| Compound | Method | Remark | ΔH‡(298 K), single step [kJ/mol] | S(TS) − S(reactants) at 298 K and 1 bar, single step [J/(mol K)] |
|---|---|---|---|---|
| the gas-phase reaction CH3NHCH2CH2N(CH3)CH3 → CH3N(CH3)CH2CH2NCH2 + H2 | PBE0-D3(BJ) | the same calculation in ωB97M-V missed its lab check on main-group barriers | 275.4 | -22 |